DFT results

r²SCAN+rVV10//rev-vdW-DF2 run on elementary step Al(C2H5)Br* → Al(C2H5)* + Br* at the Al/Sc-terminated (111) surface of Al3Sc (remark: the same calculation in rev-vdW-DF2 missed its lab check) finished: E_a from the adsorbed reactant = 0.09 eV